DFT results

Hf2Ti2C3 (#12) was studied in MACE-MPA-0 (machine-learned potential), where its formation enthalpy equals -0.91 eV per atom.
TaCu (P21/m) was studied in PBEsol (remark: doubtful: it relaxed to a cell whose proportions differ from the given one's by over 8%), where its formation enthalpy equals 0.10 eV per atom.
Within WC, FeGa4Al (I4/mcm) (remark: doubtful: it includes the strain energy of another functional's geometry) is found to have a formation enthalpy of -0.15 eV per atom.
BaAl2PbO6 (#148) was studied in LDA, where its formation enthalpy equals -2.70 eV per atom.
HfTaZr (#129) was studied in PBEsol, where its formation enthalpy equals 0.14 eV per atom.
LaTi2B2 (#139) was studied in HSE06 (remark: doubtful: it includes the strain energy of another functional's geometry), where its formation enthalpy equals -0.20 eV per atom.
Within PBEsol, Ti2TaSiGe5 (C2) is found to have a formation enthalpy of -0.49 eV per atom.
ZnWN2 (#186) was studied in PBEsol, where its formation enthalpy equals -0.47 eV per atom.
V5Zn2Al (#139) was studied in r2SCAN, where its formation enthalpy equals -0.11 eV per atom.
RbCuFeTe2 (#119) was studied in r2SCAN (remark: not the ground state; doubtful: the run may have ended in a false, metastable or unconverged electronic or spin state), where its formation enthalpy equals -0.45 eV per atom.
Within revTPSS, YAl2GaN4 (#65) is found to have a formation enthalpy of -0.90 eV per atom.
Within rev-vdW-DF2, Sn2MgO3 (#11) is found to have a formation enthalpy of -1.78 eV per atom.
Within BLYP, Sc3AlTe6 (#148) (remark: doubtful: it includes the strain energy of another functional's geometry) is found to have a formation enthalpy of -1.02 eV per atom.
Ti2Co2Ag (P4/mbm) was studied in PBEsol, where its formation enthalpy equals -0.27 eV per atom.
ordered Mg0.4Hg0.6S0.2Se0.8 (#160) was studied in PET-OMat-S (machine-learned potential), where its formation enthalpy equals -0.59 eV per atom.
Within r2SCAN, In3Ga5P5As3 (Pmm2) is found to have a formation enthalpy of -0.42 eV per atom.
CrPtNi6 (#123) was studied in r2SCAN (remark: doubtful: it includes the strain energy of another functional's geometry), where its formation enthalpy equals 0.01 eV per atom.
CoNiCuAl (#99) was studied in rev-vdW-DF2 (remark: doubtful: it includes the strain energy of another functional's geometry), where its formation enthalpy equals -0.13 eV per atom.
ZnBe2S3 (Cc) was studied in MS-PBEl, where its formation enthalpy equals -0.97 eV per atom.
Within WC, CoCuIn (#107) is found to have a formation enthalpy of 0.24 eV per atom.
Within MACE-MPA-0 (machine-learned potential), PbGe3Te4 (#221) is found to have a formation enthalpy of -0.13 eV per atom.
selenium dioxide (SeO2) (#4) was studied in RPA@r2SCAN, where its formation enthalpy equals -0.71 eV per atom. Experiment gives SeO2 (P42/mbc) a formation enthalpy of -56.36 kcal/mol (291 K).
Co3Cu3Sn2 (Pmmm) was studied in PET-OMat-S (machine-learned potential), where its formation enthalpy equals 0.10 eV per atom.
C2H6P10S2 (#2) was studied in r2SCAN+D3(BJ) (remark: doubtful: it includes the strain energy of another functional's geometry), where its formation enthalpy equals 0.15 eV per atom.